DFT results

Q: What does HSE give for a N interstitial defect in monoclinic HfO₂ (net magnetization 0 μB (q = +1), 1 μB (q = 0), metastable geometry for q = 0) (remark: depends on the cell's size; from an extrapolated curve; such barriers missed their lab check, and real ones can be far lower)?
A: The E_b,n (classical, CC diagram, q = +1 before capture) is 0.10 eV and the Marcus electron-capture barrier, q = +1 is 0.12 eV.